the Ti-doped Σ3 (111)[11̄0] coherent twin grain boundary of fcc Ir (Ir-site substitution, solute areal density 5.21 nm⁻²) was studied in PBEsol with spin–orbit coupling + Landauer transport (remark: the same calculation in r2SCAN missed its lab check on pure metals' clean boundaries; may not be converged), where its segregation-induced change in GB specific resistance equals 0.272 fΩ m², its areal resistance equals 0.410 fΩ m², its mean electron reflection probability equals 42.7 % and its Landauer conductance per unit area equals 1.042 ×10¹⁵ S/m². Within B2GP-PLYP-D3(BJ)//ωB97X-D3(BJ), gaseous MoH5⁺ (triplet, rearranged, cation of: molybdenum pentahydride) (remark: the singlet is spin-contaminated, so the true gap is probably about twice this) is found to have a triplet-to-singlet electronic energy change of 0.41 eV. Within optB88-vdW//rev-vdW-DF2, the reaction 1/2 Mo(s) + H2O(g) → 1/2 MoO2(s) + H2(g) (remark: not checked against measurements) is found to have a ΔE_rxn (electronic) of -0.90 eV, a reaction free energy at 200 °C with each gas at 1 bar of -0.86 eV, a reaction free energy at 300 °C with each gas at 1 bar of -0.81 eV and a reaction free energy at 400 °C with each gas at 1 bar of -0.77 eV. Within r2SCAN+rVV10, a surface N atom (bonded to H and Si, and to Hf of the adsorbate; donating an H bond to N; level with the adsorbate-free surface's top heavy atom) beside the adsorbed product of the step N-Hf(C5H5)(NMe2)2* + NH3 → N-Hf(C5H5)(NH2)(NMe2)* + HNMe2 (earlier: HfCp(NMe2)3 binds at N-H and loses NMe2 as HNMe2) on β-Si₃N₄(0001) slab terminated by 6.0 NH₂ and 6.0 NH per square nanometer of surface (adsorbed at a surface density of 0.67 × 10¹⁴ per cm²) (remark: the product may have lower forms) is found to have a N–H bond length of 1.02 Å, a N–Si bond length of 1.71 Å, a N–Hf bond length to the adsorbate of 2.05 Å and a donated H-bond length (H···N) of 2.00 Å.